Formula & Symmetry & System & Theory & Result \\
\hline
FeCo3Ni2 & P3m1 & (11-20) surface, 3.7 Å film & DFT (PBEsol) & near-Fermi-level density of states (DOS, window half-width ≈ 0.2 eV) 1.403 states/eV per atom; DOS spin polarization near EF -71.97 %; maximum local spin moment 2.901 μB \\
Hf4C2AsSe & #187 & (11-20) surface plane, 6.8 Å thick layer & DFT (PBEsol) & near-Fermi-level density of states (DOS, window half-width ≈ 0.2 eV) 0.433 states/eV per atom \\
In3Se4 & #166 & 2D sheet, 2 layers thick & rVV10 & near-Fermi-level density of states (DOS, window half-width ≈ 0.2 eV) 0.194 states/eV per atom \\
Co2Pt2Ni5 & #12 & (100) surface plane, 10.2 Å thick layer & HISS & near-Fermi-level density of states (DOS, window half-width ≈ 0.2 eV) 0.238 states/eV per atom; DOS spin polarization near EF -8.50 %; maximum local spin moment 2.466 μB \\